Relaxed structures from a DFT study of these cases:
- an N vacancy with added H near the interface of Al2O3 on GaN(0001)
- an N vacancy near the interface of Al2O3 on GaN(0001)

They can include metastable forms and reference structures, such as a clean host or a free molecule. Learned potentials proposed many of the starting structures, and made any amorphous part.

A periodic cell (Al52Ga75H5N74O79, charge +2), relaxed in r2SCAN:
285
Lattice="11.4785 0 0 -0.4415 11.47 0 -0.3313 -0.3754 23.6772" pbc="T T T"
N 7.868 5.509 0.043
N 8.749 2.47 0.117
N 2.534 4.014 0.075
N 10.958 4.799 0.147
N 0.804 10.094 0.05
N 6.548 0.18 0.234
N 0.343 1.7 0.196
N 4.758 6.272 0.186
N 6.97 8.565 0.156
N 3.91 9.366 0.2
N 1.689 7.069 0.263
N 10.046 7.847 0.307
N 9.164 10.912 0.278
Ga 5.17 1.491 0.67
Ga 2.166 2.205 0.7
Ga 7.363 3.751 0.68
Ga 2.554 10.633 0.75
Ga 10.482 3.02 0.781
Ga 4.319 4.473 0.754
Ga 1.235 5.25 0.81
Ga 9.578 6.019 0.816
Ga 6.566 6.762 0.781
Ga 3.485 7.577 0.829
Ga 0.347 8.364 0.843
Ga 5.675 9.837 0.828
Ga 10.974 11.348 0.8
Ga 8.306 0.744 0.853
Ga 8.689 9.106 0.887
N 5.193 1.453 2.66
N 2.116 2.214 2.675
N 10.506 2.986 2.732
N 7.404 3.743 2.681
N 4.313 4.498 2.719
N 6.538 6.798 2.742
N 2.546 10.631 2.715
N 10.957 11.386 2.745
N 8.293 0.706 2.781
N 1.233 5.272 2.755
N 9.616 6.027 2.767
N 3.44 7.57 2.766
N 0.357 8.338 2.78
N 8.727 9.106 2.812
N 5.654 9.865 2.766
Ga 3.44 0.948 3.329
Ga 5.649 3.224 3.325
Ga 6.513 0.196 3.36
Ga 0.356 1.71 3.354
Ga 8.732 2.497 3.373
Ga 2.554 3.986 3.359
Ga 10.945 4.763 3.392
Ga 7.846 5.511 3.37
Ga 4.77 6.283 3.354
Ga 1.676 7.052 3.394
Ga 10.058 7.815 3.392
Ga 6.961 8.581 3.405
Ga 3.876 9.365 3.366
Ga 0.798 10.123 3.397
Ga 9.181 10.897 3.397
N 6.521 0.191 5.314
N 3.431 0.945 5.293
N 0.343 1.706 5.32
N 8.746 2.482 5.338
N 5.654 3.231 5.29
N 2.544 3.992 5.332
N 7.855 5.529 5.331
N 4.762 6.301 5.315
N 10.058 7.815 5.35
N 3.873 9.359 5.324
N 0.782 10.114 5.348
N 9.179 10.889 5.35
N 10.945 4.764 5.358
N 1.663 7.047 5.353
N 6.968 8.597 5.354
Ga 5.194 1.456 5.931
Ga 2.105 2.199 5.946
Ga 4.332 4.507 5.902
Ga 6.532 6.808 5.948
Ga 3.433 7.573 5.939
Ga 2.552 10.636 5.943
Ga 11.383 -0.073 5.972
Ga 8.286 0.693 5.956
Ga 10.51 2.981 5.983
Ga 7.412 3.748 5.95
Ga 1.225 5.267 5.982
Ga 9.615 6.036 5.984
Ga 0.338 8.327 5.97
Ga 8.743 9.1 5.973
Ga 5.639 9.882 5.95
N -0.091 -0.086 7.935
N 8.284 0.685 7.919
N 5.182 1.46 7.885
N 2.094 2.192 7.92
N 7.419 3.752 7.91
N 4.338 4.516 7.854
N 6.531 6.828 7.903
N 3.41 7.574 7.913
N 0.337 8.31 7.941
N 8.756 9.095 7.934
N 5.631 9.897 7.906
N 2.542 10.634 7.894
N 10.524 2.985 7.965
N 1.229 5.262 7.997
N 9.617 6.035 7.956
Ga 2.599 3.967 8.448
Ga 3.437 0.93 8.536
Ga 8.739 2.464 8.536
Ga 5.647 3.232 8.492
Ga 7.835 5.543 8.549
Ga 4.76 6.305 8.47
Ga 1.659 7.062 8.527
Ga 6.966 8.631 8.514
Ga 3.866 9.37 8.509
Ga 0.794 10.094 8.537
Ga 6.507 0.215 8.559
Ga 0.336 1.677 8.59
Ga 10.922 4.773 8.624
Ga 10.059 7.812 8.605
Ga 9.174 10.887 8.559
N 5.65 3.238 10.434
N 2.743 3.89 10.434
N 4.721 6.332 10.406
N 6.466 0.269 10.527
N 3.412 0.929 10.501
N 8.74 2.463 10.48
N 7.756 5.557 10.52
N 6.948 8.684 10.456
N 3.839 9.37 10.453
N 0.817 10.059 10.476
N 9.177 10.894 10.514
N 0.321 1.646 10.614
H 2.104 4.66 10.59
N 10.831 4.789 10.637
O 1.637 7.108 10.575
N 10.062 7.797 10.578
Ga 7.401 3.724 11.039
Ga 2.107 2.175 11.107
Ga 4.46 4.564 11.069
Ga 6.458 6.9 11.063
Ga 3.49 7.62 11.099
Ga 8.712 9.133 11.115
Ga 5.603 9.947 11.088
Ga 2.542 10.618 11.128
Ga 8.263 0.688 11.19
Ga 5.123 1.532 11.184
Ga 10.453 2.936 11.158
Ga -0.541 11.259 11.195
Ga 9.429 6.085 11.295
Ga 0.221 8.47 11.39
Ga 0.767 5.531 11.654
H 8.308 0.624 12.728
O 6.464 7.383 12.84
O 1.901 2.435 12.94
O 7.287 3.341 12.856
O 4.8 4.796 12.91
O 3.793 7.53 12.903
O 8.951 8.925 12.941
O 5.241 10.044 12.89
O -0.233 10.305 12.86
O 4.642 2.021 12.987
O 2.503 10.777 13.005
O 10.359 2.864 13.097
O 8.952 6.138 13.142
O 0.184 7.793 13.191
Al 8.016 7.638 13.683
Al 5.624 3.345 13.768
Al 5.226 8.444 13.828
Al 0.424 2.447 13.924
Al 8.667 2.909 13.923
Al 4.045 6.073 13.894
Al 0.86 6.333 13.944
Al 4.053 10.948 14.008
Al 10.445 9.087 14.105
Al 1.052 10.923 14.106
Al 3.087 2.285 14.321
O 0.191 0.762 14.41
O 2.436 6.057 14.71
O 8.651 1.356 14.828
O -0.284 5.347 14.834
Al 9.368 5.77 14.905
O 6.9 8.623 14.858
O 5.533 0.531 14.998
O 4.171 3.576 15.002
O 4.224 9.466 15
O 3.108 0.618 15.098
O 5.012 6.876 15.095
O 9.581 7.662 15.112
O 6.706 2.992 15.207
O 8.985 4.061 15.163
O 0.619 9.608 15.233
O 9.412 10.266 15.207
Al 10.146 0.509 15.306
O 1.476 2.816 15.324
Al 7.016 1.183 15.612
O 7.509 5.972 15.649
Al 7.925 9.638 15.926
Al 6.459 7.327 16.149
Al 7.473 4.25 16.287
Al 2.511 6.532 16.441
Al 4.521 0.852 16.531
O 7.197 11.077 16.532
Al -0.104 5.267 16.613
O 10.628 1.565 16.668
Al 4.331 3.955 16.735
Al 4.095 9.209 16.699
O 0.782 6.768 16.76
O 2.657 8.238 16.79
Al 0.845 2.235 16.872
Al 0.936 8.9 16.858
O 9.748 5.868 16.968
Al 9.547 7.64 17.087
O 7.913 8.297 17.093
O 6.166 1.471 17.223
O 3.794 2.359 17.3
O 5.923 4.516 17.362
O 3.188 5.21 17.382
O 5.325 8.075 17.371
O 10.707 8.928 17.433
O 0.239 3.793 17.508
O 4.019 10.789 17.5
O 8.567 3.81 17.727
Al 9.614 2.431 17.896
Al 7.154 0.357 18.067
O 1.594 1.432 18.236
O 1.534 9.799 18.436
O 8.611 1.131 18.573
Al 9.07 5.349 18.71
Al 3.332 2.314 19.037
O 9.669 7.222 19.013
Al 5.075 7.686 19.085
Al 10.304 9.363 19.116
Al 1.588 -0.066 19.219
Al 5.893 4.64 19.201
O 5.954 10.816 19.279
O -0.594 11.07 19.279
O 10.61 2.248 19.369
Al 0.33 3.556 19.44
O 2.167 3.696 19.405
Al 2.922 5.348 19.386
O 4.642 6.012 19.389
O 1.642 6.649 19.422
O 3.751 8.826 19.432
O 8.715 10.148 19.378
Al 4.145 10.654 19.414
O 10.699 4.99 19.471
O 3.439 0.576 19.63
Al 9.904 0.542 19.66
O 4.836 3.262 19.674
O 7.542 5.19 19.689
Al 1.941 8.452 19.653
Al -0.227 6.699 19.851
O 6.509 8.102 19.944
Al 7.151 9.683 19.874
O 0.105 8.519 20.088
O 1.606 -0.307 21.135
O 6.754 2.095 21.329
O 0.527 3.646 21.326
O 3.045 5.171 21.312
O 9.344 0.673 21.378
O 4.008 10.61 21.357
O 3.408 2.29 21.533
O 5.809 4.785 21.524
O 2.044 8.632 21.475
Al 5.26 2.945 21.564
O 8.974 3.873 21.586
O 10.784 6.341 21.584
O 7.265 9.767 21.641
Al 3.183 0.451 21.689
Al 7.607 5.143 21.657
O 8.026 6.928 21.726
O 4.838 7.641 21.741
O 10.041 9.284 21.758
Al 0.486 9.584 21.789
Al 8.357 2.157 21.915
Al 2.245 3.659 21.86
Al 6.639 8.081 21.899
Al 10.605 4.545 21.954
Al 4.485 5.903 22.008
Al 3.667 8.992 22.027
Al 8.781 10.51 22.134
Al 9.624 7.55 22.162
H 6.253 -0.231 22.89
H -0.013 1.308 22.852
H 1.357 6.721 22.92
N 5.27 2.873 23.645
N 3.1 0.519 23.654

A periodic cell (Al52Ga75H5N74O79), relaxed in r2SCAN:
285
Lattice="11.4785 0 0 -0.4415 11.47 0 -0.3313 -0.3754 23.6772" pbc="T T T"
N 7.841 5.489 0.032
N 0.784 10.081 0.038
N 8.723 2.445 0.11
N 2.517 4.007 0.058
N 10.936 4.779 0.107
N 6.522 0.162 0.233
N 0.321 1.678 0.181
N 4.732 6.26 0.164
N 6.945 8.548 0.151
N 3.886 9.355 0.18
N 1.666 7.057 0.251
N 10.025 7.828 0.305
N 9.138 10.883 0.292
Ga 5.143 1.477 0.669
Ga 2.142 2.193 0.684
Ga 7.34 3.731 0.676
Ga 4.299 4.463 0.745
Ga 2.532 10.62 0.745
Ga 10.46 3.001 0.759
Ga 1.207 5.234 0.789
Ga 9.557 5.995 0.798
Ga 6.538 6.743 0.775
Ga 3.463 7.565 0.819
Ga 0.326 8.351 0.838
Ga 5.647 9.817 0.83
Ga 10.953 11.329 0.802
Ga 8.281 0.722 0.858
Ga 8.663 9.078 0.896
N 5.167 1.435 2.66
N 2.093 2.188 2.653
N 10.479 2.956 2.707
N 7.376 3.723 2.673
N 4.294 4.484 2.703
N 1.204 5.248 2.732
N 9.583 6.008 2.746
N 6.507 6.78 2.735
N 2.524 10.609 2.708
N 10.936 11.36 2.741
N 8.266 0.679 2.783
N 3.417 7.552 2.752
N 0.333 8.321 2.769
N 8.699 9.08 2.815
N 5.627 9.841 2.768
Ga 3.412 0.925 3.337
Ga 5.62 3.209 3.334
Ga 2.536 3.96 3.338
Ga 6.485 0.172 3.372
Ga 0.335 1.687 3.35
Ga 8.703 2.475 3.368
Ga 10.908 4.736 3.366
Ga 7.815 5.493 3.371
Ga 4.74 6.266 3.366
Ga 1.652 7.032 3.386
Ga 10.037 7.792 3.395
Ga 6.936 8.556 3.423
Ga 3.848 9.341 3.383
Ga 0.779 10.099 3.408
Ga 9.161 10.87 3.405
N 6.492 0.162 5.322
N 3.403 0.917 5.296
N 0.325 1.675 5.307
N 8.707 2.455 5.322
N 5.619 3.219 5.296
N 2.534 3.954 5.286
N 10.886 4.727 5.309
N 7.813 5.513 5.326
N 4.727 6.284 5.322
N 1.635 7.015 5.327
N 10.042 7.793 5.344
N 3.842 9.33 5.335
N 6.947 8.57 5.367
N 0.767 10.083 5.351
N 9.165 10.859 5.352
Ga 5.162 1.44 5.941
Ga 4.29 4.497 5.936
Ga 1.187 5.211 5.91
Ga 8.269 0.663 5.956
Ga 2.082 2.184 5.96
Ga 10.479 2.941 5.965
Ga 7.382 3.73 5.959
Ga 9.58 6.016 5.975
Ga 6.49 6.784 5.985
Ga 3.387 7.544 5.978
Ga 0.327 8.293 5.996
Ga 8.73 9.07 6
Ga 5.608 9.847 5.975
Ga 2.527 10.611 5.982
Ga 10.932 11.365 5.994
N 1.149 5.137 7.827
N -0.088 -0.123 7.948
N 8.279 0.649 7.904
N 5.154 1.454 7.886
N 2.074 2.175 7.921
N 10.477 2.908 7.924
N 7.387 3.74 7.912
N 4.286 4.525 7.889
N 9.568 6.022 7.931
N 6.481 6.81 7.939
N 3.342 7.55 7.937
N 0.343 8.276 7.948
N 5.606 9.857 7.923
N 2.521 10.616 7.928
N 8.758 9.063 7.957
Ga 6.495 0.197 8.52
Ga 8.7 2.434 8.536
Ga 5.605 3.239 8.506
Ga 2.539 3.958 8.508
Ga 10.845 4.707 8.535
Ga 6.966 8.606 8.549
Ga 3.404 0.924 8.569
Ga 0.327 1.646 8.616
Ga 7.802 5.536 8.585
Ga 4.696 6.327 8.567
Ga 1.584 6.904 8.585
Ga 10.086 7.774 8.65
Ga 3.827 9.335 8.571
Ga 0.781 10.051 8.618
Ga 9.18 10.862 8.586
N 6.504 0.296 10.449
N 5.6 3.29 10.442
N 3.383 0.999 10.524
N 8.715 2.469 10.471
N 2.546 4.052 10.495
N 10.823 4.739 10.53
N 4.64 6.431 10.513
N 7.009 8.682 10.492
N 3.868 9.446 10.506
N 9.215 10.888 10.536
N 0.33 1.643 10.621
Ga 1.165 5.468 10.63
N 7.762 5.577 10.556
N 10.201 7.764 10.618
N 0.817 10.048 10.572
Ga 4.343 4.611 11.044
Ga 5.651 9.985 11.016
Ga 5.152 1.528 11.118
Ga 10.457 2.937 11.112
Ga 7.374 3.742 11.058
Ga 6.439 6.92 11.127
Ga 8.836 9.098 11.125
Ga 8.28 0.684 11.17
Ga 2.085 2.283 11.167
Ga 2.534 10.685 11.187
Ga 9.531 6.046 11.275
Ga 3.285 7.774 11.345
Ga -0.508 11.266 11.291
Ga 0.642 8.237 11.431
H 8.316 0.64 12.705
O 1.112 5.125 12.735
H 2.055 4.913 12.779
O 5.416 10.26 12.839
O 7.295 3.312 12.87
O 4.843 4.734 12.914
O 6.607 7.421 12.92
O 4.881 1.721 12.966
O 1.853 2.587 13.033
O 4.148 7.667 13.018
O 9.061 8.99 12.975
O 10.37 2.985 13.061
O 9.026 6.11 13.148
O -0.249 10.723 13.108
O 2.552 10.905 13.069
O 0.191 7.851 13.329
Al 8.191 7.655 13.712
Al 5.423 8.724 13.743
Al 5.608 3.204 13.75
Al 0.434 3.601 13.782
Al 8.708 2.884 13.883
Al 4.293 6.138 13.867
Al 4.181 11.219 13.864
Al 10.579 9.23 14.086
Al 0.887 6.474 14.21
Al 1.153 11.145 14.307
O 2.618 6.073 14.477
Al 2.784 2.424 14.561
O -0.292 5.12 14.713
O 8.67 1.324 14.777
Al 9.373 5.704 14.914
O 6.908 8.623 14.927
O 4.34 9.59 14.937
O 4.149 3.487 14.983
O 5.576 0.548 15.106
O 9.586 7.6 15.112
O 0.449 0.818 15.184
O 3.083 0.768 15.182
O 6.668 2.982 15.243
O 8.943 4.018 15.171
O 0.736 9.657 15.242
O 9.457 10.255 15.282
Al 10.177 0.524 15.385
O 1.332 3.194 15.353
O 4.875 6.59 15.478
Al 7.069 1.206 15.665
O 7.543 5.967 15.737
Al 7.956 9.65 15.992
O 0.979 6.62 16.199
Al 2.877 6.552 16.198
Al 6.46 7.309 16.206
Al 7.453 4.231 16.3
Al 4.534 0.905 16.545
Al 0.061 5.108 16.52
Al 4.145 9.286 16.62
O 7.258 11.106 16.612
Al 0.641 2.03 16.663
Al 4.358 3.977 16.697
O 10.341 1.552 16.82
O 2.73 8.241 16.762
Al 1.051 8.974 16.821
O 9.943 5.821 16.928
Al 9.604 7.573 17.009
O 7.986 8.284 17.123
O 6.192 1.499 17.284
O 3.818 2.398 17.307
O 3.179 5.206 17.34
O 5.927 4.502 17.389
O 5.374 8.194 17.388
O 10.842 8.771 17.42
O 0.159 3.672 17.525
O 4 10.822 17.498
O 8.539 3.858 17.761
Al 7.139 0.371 18.133
O 1.525 1.396 18.103
Al 9.518 2.457 18.052
O 1.556 9.809 18.426
Al 9.087 5.352 18.708
O 8.509 1.179 18.787
Al 3.331 2.337 19.008
O 9.661 7.167 18.988
Al 10.307 9.326 19.049
Al 5.053 7.708 19.068
Al 1.56 -0.041 19.153
Al 5.884 4.643 19.211
O -0.615 11.035 19.223
Al 2.894 5.354 19.287
O 1.586 6.651 19.316
O 8.711 10.105 19.346
O 5.92 10.778 19.292
Al 0.332 3.491 19.384
O 2.161 3.689 19.372
O 4.619 6.025 19.35
Al 4.101 10.656 19.394
O 10.586 2.21 19.469
O 10.688 4.943 19.519
O 3.723 8.82 19.452
O 3.389 0.599 19.605
Al 1.913 8.447 19.633
Al 9.896 0.504 19.686
O 4.83 3.259 19.689
O 7.537 5.194 19.705
Al -0.247 6.674 19.843
O 6.493 8.074 19.945
Al 7.143 9.652 19.858
O 0.077 8.508 20.074
O 1.566 -0.308 21.108
O 6.728 2.069 21.343
O 0.533 3.616 21.307
O 3.009 5.19 21.268
O 3.957 10.618 21.337
O 9.344 0.626 21.412
O 3.391 2.289 21.534
O 5.784 4.784 21.512
O 2.012 8.613 21.458
Al 5.239 2.932 21.56
O 8.947 3.844 21.579
Al 7.59 5.128 21.648
O 10.777 6.334 21.58
O 7.254 9.743 21.628
Al 3.138 0.455 21.673
O 8.014 6.915 21.73
O 4.816 7.639 21.735
Al 2.234 3.667 21.838
O 10.024 9.263 21.766
Al 0.458 9.579 21.771
Al 8.34 2.124 21.905
Al 10.596 4.516 21.893
Al 6.62 8.062 21.894
Al 4.451 5.9 21.984
Al 3.638 8.99 22.002
Al 9.611 7.532 22.164
Al 8.762 10.475 22.154
H -0.037 1.278 22.837
H 6.227 -0.245 22.889
H 1.331 6.713 22.908
N 3.074 0.506 23.642
N 5.248 2.859 23.639

A periodic cell (Al52Ga75H5N74O79), relaxed in r2SCAN:
285
Lattice="11.4785 0 0 -0.4415 11.47 0 -0.3313 -0.3754 23.6772" pbc="T T T"
N 7.856 5.496 0.032
N 0.79 10.087 0.032
N 8.732 2.452 0.104
N 2.523 4.003 0.073
N 10.947 4.782 0.118
N 6.958 8.553 0.148
N 6.533 0.168 0.229
N 0.33 1.681 0.178
N 4.746 6.264 0.156
N 1.679 7.059 0.242
N 3.902 9.364 0.186
N 10.041 7.832 0.287
N 9.149 10.885 0.285
Ga 5.157 1.482 0.671
Ga 2.152 2.189 0.69
Ga 7.352 3.737 0.673
Ga 4.311 4.469 0.743
Ga 2.541 10.624 0.743
Ga 10.468 3.001 0.758
Ga 1.218 5.239 0.793
Ga 9.568 6.003 0.798
Ga 6.55 6.749 0.772
Ga 3.478 7.569 0.811
Ga 0.338 8.355 0.828
Ga 5.665 9.823 0.831
Ga 10.961 11.332 0.797
Ga 8.292 0.728 0.85
Ga 8.678 9.079 0.887
N 5.18 1.438 2.657
N 2.105 2.189 2.654
N 10.489 2.958 2.704
N 7.388 3.726 2.67
N 4.305 4.487 2.7
N 1.216 5.252 2.731
N 9.596 6.013 2.743
N 6.519 6.783 2.73
N 3.429 7.554 2.744
N 2.536 10.612 2.705
N 10.946 11.364 2.736
N 8.277 0.683 2.774
N 0.346 8.323 2.758
N 8.713 9.082 2.807
N 5.641 9.845 2.765
Ga 3.427 0.928 3.334
Ga 0.346 1.69 3.344
Ga 5.632 3.211 3.332
Ga 2.547 3.962 3.335
Ga 6.497 0.176 3.37
Ga 8.714 2.476 3.365
Ga 10.921 4.738 3.362
Ga 7.827 5.496 3.364
Ga 4.752 6.269 3.361
Ga 1.665 7.035 3.378
Ga 10.052 7.796 3.388
Ga 6.948 8.559 3.416
Ga 3.862 9.342 3.375
Ga 0.79 10.102 3.4
Ga 9.168 10.874 3.396
N 6.502 0.164 5.319
N 3.42 0.923 5.289
N 0.337 1.68 5.297
N 8.718 2.454 5.318
N 5.632 3.218 5.292
N 2.544 3.955 5.281
N 10.901 4.728 5.303
N 7.826 5.513 5.317
N 4.739 6.285 5.314
N 1.649 7.017 5.317
N 10.056 7.796 5.336
N 3.857 9.329 5.325
N 0.779 10.087 5.342
N 9.17 10.864 5.342
N 6.958 8.572 5.36
Ga 5.177 1.441 5.946
Ga 4.301 4.495 5.926
Ga 1.201 5.216 5.909
Ga 8.274 0.664 5.96
Ga 2.095 2.184 5.955
Ga 10.49 2.942 5.959
Ga 7.394 3.731 5.953
Ga 9.593 6.016 5.96
Ga 6.503 6.785 5.973
Ga 3.397 7.545 5.972
Ga 0.344 8.293 5.985
Ga 8.741 9.073 5.986
Ga 5.621 9.851 5.972
Ga 2.547 10.617 5.961
Ga 10.938 11.373 5.971
N 1.165 5.141 7.825
N -0.089 -0.109 7.919
N 8.277 0.645 7.912
N 5.172 1.453 7.893
N 2.087 2.17 7.914
N 10.485 2.909 7.916
N 7.401 3.74 7.904
N 4.295 4.52 7.872
N 9.585 6.021 7.913
N 6.496 6.808 7.925
N 3.35 7.547 7.927
N 0.362 8.28 7.938
N 8.769 9.066 7.942
N 5.617 9.859 7.921
N 2.549 10.624 7.902
Ga 8.71 2.433 8.533
Ga 5.617 3.245 8.503
Ga 2.55 3.955 8.504
Ga 10.867 4.708 8.528
Ga 4.707 6.318 8.541
Ga 6.976 8.605 8.535
Ga 0.799 10.084 8.548
Ga 6.495 0.191 8.555
Ga 3.421 0.926 8.57
Ga 0.337 1.651 8.607
Ga 7.819 5.534 8.566
Ga 1.597 6.88 8.61
Ga 10.095 7.773 8.604
Ga 3.839 9.333 8.556
Ga 9.19 10.865 8.572
N 5.614 3.307 10.43
N 6.489 0.271 10.504
N 3.403 0.986 10.527
N 8.714 2.453 10.47
N 2.569 4.012 10.471
N 10.822 4.719 10.5
N 7.789 5.577 10.535
N 4.644 6.42 10.479
N 7.034 8.668 10.473
N 3.877 9.436 10.495
N 0.844 10.095 10.489
N 9.229 10.882 10.522
N 0.339 1.637 10.612
N 10.233 7.758 10.585
Ga 1.18 5.353 10.779
Ga 7.384 3.746 11.042
Ga 10.458 2.925 11.106
Ga 4.332 4.607 11.061
Ga 6.45 6.899 11.095
Ga 0.707 8.228 11.093
Ga 8.858 9.091 11.094
Ga 5.667 9.938 11.064
Ga 8.284 0.67 11.171
Ga 5.15 1.561 11.158
Ga 2.104 2.264 11.17
Ga 2.556 10.683 11.183
Ga 9.555 6.031 11.255
Ga 3.318 7.75 11.277
Ga -0.494 11.26 11.27
H 8.339 0.612 12.705
O 1.036 5.111 12.707
O 4.81 1.942 12.943
O 7.316 3.385 12.87
O 4.796 4.787 12.906
O 6.613 7.388 12.868
O 9.115 8.971 12.942
O 5.387 10.01 12.889
O 1.842 2.511 13.023
O 3.957 7.541 12.992
O 10.378 3.004 13.05
O 9.088 6.156 13.138
O -0.213 10.691 13.089
O 2.574 10.863 13.099
O 0.392 7.929 13.591
Al 5.611 3.32 13.73
Al 0.489 3.608 13.717
Al 8.174 7.679 13.68
Al 5.353 8.406 13.845
H 1.176 8.49 13.754
Al 8.725 2.914 13.864
Al 4.106 6.059 13.948
Al 4.202 10.898 13.915
Al 0.901 6.259 14.009
Al 10.503 9.305 14.13
Al 1.584 -0.22 14.309
Al 2.826 2.479 14.527
O 8.615 1.352 14.75
O -0.295 5.184 14.8
O 2.494 6.125 14.766
Al 9.343 5.736 14.921
O 6.983 8.635 14.881
O 5.491 0.498 15.024
O 4.122 3.64 14.998
O 4.28 9.444 14.983
O 0.357 0.877 15.099
O 5.114 6.845 15.13
O 9.623 7.649 15.116
O 2.981 0.833 15.236
O 6.627 2.999 15.235
O 8.966 4.017 15.174
O 1.334 3.21 15.334
O 0.761 9.78 15.292
O 9.425 10.293 15.256
Al 10.107 0.559 15.366
Al 6.988 1.199 15.598
O 7.552 5.953 15.675
Al 7.948 9.659 15.984
Al 6.525 7.327 16.164
Al 7.462 4.228 16.291
Al 4.457 0.868 16.503
Al 2.461 6.495 16.509
Al 0.617 1.993 16.612
Al -0.134 5.031 16.609
O 7.224 11.114 16.567
Al 4.362 3.981 16.732
Al 4.081 9.178 16.669
O 0.777 6.463 16.825
O 2.589 8.231 16.825
O 10.314 1.445 16.853
O 9.765 5.822 16.944
Al 1.007 9.165 16.911
Al 9.636 7.608 17.023
O 7.984 8.284 17.112
O 6.122 1.462 17.217
O 3.803 2.4 17.293
O 5.935 4.541 17.384
O 3.25 5.227 17.435
O 5.341 8.088 17.37
O 10.797 8.896 17.43
O -0.008 3.545 17.515
O 3.953 10.774 17.459
O 8.511 3.827 17.77
Al 9.555 2.462 18.041
Al 7.122 0.393 18.09
O 1.487 1.371 18.074
O 1.569 9.87 18.499
Al 9.07 5.362 18.689
O 8.481 1.197 18.77
Al 3.335 2.347 18.996
O 9.704 7.222 18.988
Al 5.07 7.691 19.079
Al 10.269 9.306 19.113
Al 1.523 0 19.204
Al 5.901 4.655 19.214
O 2.135 3.676 19.349
O 8.675 10.124 19.343
O 5.891 10.803 19.253
O -0.636 11.02 19.308
Al 0.31 3.468 19.389
O 10.71 4.961 19.447
Al 2.927 5.327 19.373
O 4.649 6.024 19.435
O 1.667 6.649 19.442
O 3.738 8.819 19.424
Al 4.072 10.663 19.36
O 10.562 2.195 19.511
O 3.384 0.624 19.597
Al 9.855 0.499 19.68
O 4.82 3.283 19.677
O 7.548 5.218 19.705
Al 1.938 8.451 19.661
Al -0.197 6.668 19.819
O 6.502 8.102 19.942
Al 7.105 9.699 19.865
O 0.109 8.504 20.079
O 1.571 -0.269 21.137
O 6.728 2.082 21.334
O 0.534 3.627 21.308
O 3.039 5.143 21.297
O 3.964 10.628 21.318
O 9.319 0.627 21.412
O 3.403 2.294 21.543
O 5.808 4.778 21.522
O 2.033 8.655 21.474
Al 5.244 2.942 21.566
O 8.959 3.855 21.576
O 10.778 6.319 21.555
O 7.234 9.768 21.635
Al 3.156 0.465 21.68
Al 7.605 5.136 21.653
O 8.019 6.926 21.724
O 4.825 7.651 21.737
O 10.019 9.266 21.735
Al 0.468 9.601 21.766
Al 8.342 2.13 21.895
Al 2.232 3.648 21.866
Al 10.603 4.518 21.916
Al 6.629 8.076 21.89
Al 4.477 5.902 21.973
Al 3.659 9.01 22.013
Al 9.626 7.529 22.142
Al 8.758 10.479 22.147
H -0.024 1.279 22.834
H 6.239 -0.24 22.885
H 1.345 6.711 22.899
N 3.089 0.509 23.645
N 5.258 2.864 23.641
